Calculated properties

crystal & symmetry & system & theory & remark & result & experiment \\
\hline
Pt2NiGe4 & R-3m & - & DFT-HSE06 & doubtful: it includes the strain energy of another functional's geometry & E_f -0.4 eV per atom & - \\
ordered RuGe0.25Si0.75 & P4/mmm, no. 123 & germanium-site arsenic, sublattice concentration 1/4 & DFT-r2SCAN & - & energy of substitution 0.8 eV & - \\
BiPbO2F & P21/m, no. 11 & neutral oxygen vacancy (next to 3 Bi and 1 Pb), supercell size: 30 atoms & DFT-r2SCAN & - & avg. 1NN radial relaxation around the defect (+ outward, − inward) -0.043 angstrom; max. displacement of host atoms 0.813 angstrom & - \\
Ga3CuIr4La2 & P-4m2, no. 115 & neutral gallium vacancy (4-fold site), supercell size: 30 atoms & optB88-vdW & - & density of states N(E) averaged over approximately E_F ± 0.4 eV 0.513 states/eV per atom & - \\
Cu2C3S3 & P-1, no. 2 & copper-site ruthenium (site 2 of 3), 25% Ru doping & DFT-PBEsol & - & density of states N(E) averaged over approximately E_F ± 0.4 eV 0.294 states/eV per atom & - \\
C15 Cr2Ti & - & - & DFT-PBEsol & - & density of states N(E) averaged over approximately E_F ± 0.4 eV 0.657 states/eV per atom & - \\
AlB2-type MoB2 & - & - & optPBE-vdW & - & density of states N(E) averaged over approximately E_F ± 0.4 eV 0.523 states/eV per atom & - \\
AlGaAsSb & P1, no. 1 & neutral arsenic antisite on the aluminum site (site 1 of 3), supercell size: 36 atoms & DFT-r2SCAN & - & calculated maximum bandgap in the neighbourhood of the Fermi energy 0.349 eV; calculated HOMO-LUMO gap 0.349 eV & - \\
TiIn3Sc3Se8 & R-3m, no. 166 & - & optB88-vdW & doubtful: it includes the strain energy of another functional's geometry & E_f -1.2 eV per atom & - \\
CoHf4P & P4/mcc, no. 124 & - & DFT-r2SCAN & - & E_f -0.6 eV per atom & - \\
Pd2Ni2Pt4Mg & Imm2, no. 44 & - & vdW-DF2 & doubtful & volume 16 Å^3/atom & - \\
Hg2Cd2STe3 & R3m, no. 160 & (11-20) slab, slab thickness = 11.2 Å & DFT-r2SCAN & - & calculated band-gap energy 0.9 eV & - \\
MoNb2 & I4/mmm, no. 139 & (001) slab, slab thickness = 14.6 Å & DFT-PBEsol & - & density of states N(E) averaged over approximately E_F ± 0.2 eV 1.021 states/eV per atom & - \\
Sn2Co & I4/mcm, no. 140 & (101) slab, slab thickness = 8.2 Å & vdW-DF-C09 & - & density of states N(E) averaged over approximately E_F ± 0.2 eV 0.705 states/eV per atom & - \\
In2ZnLa3 & P4/mmm, no. 123 & (110) slab, slab thickness = 10.6 Å & r2SCAN+rVV10+SOC & - & vacuum work function 3.0 eV & - \\
Hf3ZrTiSe10 & - & Cl substituting for Se (site 2 of 10) in a sheet, 1 in 20 & vdW-DF-cx & doubtful: it includes the strain energy of another functional's geometry & energy of substitution -0.9 eV & - \\
Mg4ScRh5 & P4/mmm & (110) surface, 6.6 Å film & r2SCAN+SOC & - & density of states N(E) averaged over approximately E_F ± 0.2 eV 0.764 states/eV per atom & - \\
NiAs-type TiS & - & titanium-site bismuth, sublattice concentration 1/18 & SevenNet-l3i5 (machine-learned potential) & - & energy of substitution 5.2 eV & - \\
Sn5ZnMg2O8 & Pmm2, no. 25 & - & r2SCAN+rVV10 & - & lattice constant a 5.452 angstrom; cell parameter along the b axis 5.456 angstrom; lattice constant c 8.840 angstrom & - \\
InSc2S & R3m, no. 160 & (11-20) slab, slab thickness = 7.0 Å & DFT-r2SCAN & - & mean nearest-neighbor separation 2.596 angstrom; separation of the film's two opposite outermost atomic planes 5.733 angstrom; min. internuclear distance 2.469 angstrom & - \\
CuInS2 & R3m & (11-20) surface, 9.7 Å film & DFT-PBEsol & - & EA 4.6 eV & CuInS2 (chalcopyrite, I-42d): electron affinity = 4.04 eV \\
Cu6La2Sr & P6/mmm, no. 191 & (10-10) slab, slab thickness = 6.4 Å & DFT-HSE06 & - & vacuum work function 3.2 eV & - \\
Hf3S2Se2Te2 & C2, no. 5 & - & PET-MAD-S 1.6+D3(BJ) (machine-learned potential) & without LO-TO splitting & maximum zone-center phonon frequency (no LO-TO splitting) 304 cm⁻¹ & - \\
VNiO4 & C2/m, no. 12 & (001) slab, slab thickness = 18.0 Å & DFT-r2SCAN & - & total magnetic moment per atom 0.2 μB per atom & - \\